formula	symmetry	system	method	computed E<sub>LUMO</sub> − E<sub>HOMO</sub> [eV]
Cd<sub>4</sub>Hg<sub>2</sub>SSe<sub>5</sub>	P3m1, no. 156	point defect Te<sub>Se</sub> (site 5 of 5), 1 out of 15	DFT (PBE)	0.000
HfSiS	P4/nmm, no. 129	point defect Ti<sub>Hf</sub>, -1% biaxial strain in the (001) plane, 1/8 doping	DFT (PBE)	0.057
Ga2AlSb3	P3m1	Zn substituting for Ga (site 1 of 2), 12.5% Zn	DFT (PBE)	0.000
Ge<sub>6</sub>STe<sub>5</sub>	P1, no. 1	point defect In<sub>Ge</sub> (site 1 of 6), 1 out of 12	DFT (LDA)	0.000